Calculations on neutral hafnium on the zinc site (site 1 of 3) in orthorhombic HfPd6Zn5 in Cmmm (36 atoms/cell) with PBEsol yield a DOS within ~0.4 eV of EF of 0.400 states/eV per atom.

Calculations on Bi substituting for Sc (14-fold site) in Sc3GeN in Cmcm (1 in 18) with HSEsol yield a DOS within ~0.4 eV of EF of 0.427 states/eV per atom.

With AM05, we obtain for orthorhombic Sr2Al3 in Cmcm a DOS within ~0.4 eV of EF of 0.676 states/eV per atom.

Calculations on Pb substituting for Al in Pt3Al in I4/mcm (1 in 8) with HSE03 yield a DOS within ~0.4 eV of EF of 0.444 states/eV per atom.

With LDA, we obtain for monoclinic Li2MnZrSe4 in P2/m (remark: not the ground state) a DOS within ~0.4 eV of EF of 0.216 states/eV per atom, a near-EF spin polarization of 36.77 % and a largest local spin magnetic moment μ_spin of 4.408 Bohr magnetons.

Calculations on a neutral antimony vacancy in tetragonal HfRh6Sb in P4/mmm (32 atoms/cell) with PBEsol yield a DOS within ~0.4 eV of EF of 0.868 states/eV per atom.

Calculations on FeAl5 in I4/mcm with vdW-DF2 yield a DOS within ~0.4 eV of EF of 0.606 states/eV per atom.

With HSE03, we obtain for a neutral lanthanum vacancy (7-fold site) in orthorhombic La2NiS in Cmcm (32 atoms/cell) a DOS within ~0.4 eV of EF of 0.578 states/eV per atom.

With HSE06, we obtain for monoclinic Y5S6 in C2/m a DOS within ~0.4 eV of EF of 0.313 states/eV per atom.

Calculations on orthorhombic Ti2In in Cmcm with r²SCAN+SOC yield a DOS within ~0.4 eV of EF of 0.977 states/eV per atom.

With r2SCAN, we obtain for neutral silicon on the copper site in tetragonal ZrCuSi2 in P4/nmm (32 atoms/cell) a DOS within ~0.4 eV of EF of 0.228 states/eV per atom.

With PBEsol, we obtain for Ni substituting for V in HfV2H4 in I41/a (12.5% Ni) a DOS within ~0.4 eV of EF of 0.459 states/eV per atom.